Simulation summary

We ran PBE0-D3(BJ) on r2SCAN+rVV10 geometries on amorphous La2Si2O7 (over 5 cells of 110 atoms) (remark: a learned potential made the glass) and found that its computed Γ-point bandgap (median, with band-tail states) is 6.59 eV.